Simulation summary

dissociation of adsorbed CH3F into adsorbed CH3 and F on the N/Ti-terminated TiN(100) surface by RPBE//rev-vdW-DF2 -> activation energy (E_a) relative to the adsorbed reactant state 0.63 eV, transition-state energy referenced to the vapor-phase reactant 0.70 eV